a free-standing (-101) film of 12 cation layers cut from monoclinic (P21/c) HfO2, bare / r²SCAN+rVV10 (remark: this method missed its lab check) / cation layer 1–2 spacing change vs. bulk (layer 1 at surface, avg. of both sides) -9.0 % / cation layer 2–3 spacing change vs. bulk (layer 1 at surface, avg. of both sides) -0.8 % / cation layer 3–4 spacing change vs. bulk (layer 1 at surface, avg. of both sides) 0.9 % / cation layer 4–5 spacing change vs. bulk (layer 1 at surface, avg. of both sides) -0.6 % / cation layer 5–6 spacing change vs. bulk (layer 1 at surface, avg. of both sides) -0.1 % / cation layer 6–7 spacing change vs. bulk (layer 1 at surface, avg. of both sides) 0.1 %